amorphous-phase ZrO₂, one Ne atom, at one cell's lowest site, centred 2.18 Å from the nearest atom of the undisturbed glass, closest contact Ne to O 2.39 Å by r²SCAN+rVV10 (remark: not checked against measurements; a learned potential made the glass) -> insertion energy (from the gas phase, negative when bound) 0.57 eV, E_sol(with ZPE) − E_sol(without ZPE) 0.04 eV
an extra Li atom in amorphous Si4O5N2, charge +1, Fermi level at mid-gap, mean over cells' lowest sites by DFT (r2SCAN) (remark: not checked against measurements; a learned potential made the glass) -> E_sol vs. bulk Li -1.36 eV, dissolution energy with respect to a free Li atom -2.94 eV
interstitial Be in amorphous Ti₄₂C₁₇N₄₁, relaxed from the largest voids, mean over sites by DFT (r2SCAN) (remark: not checked against measurements; a learned potential made the glass) -> E_sol vs. bulk Be -0.56 eV
interstitial Cu in amorphous Si₂N₂O, charge 0, mean over cells' lowest sites by PBEsol on r²SCAN geometries (remark: not checked against measurements; a learned potential made the glass; charge or spin leaves the guest in some cells; an electronic state is unsure; the guest binds to a flaw of the glass in some cells) -> E_sol vs. bulk Cu 2.01 eV, dissolution energy with respect to a free Cu atom -2.06 eV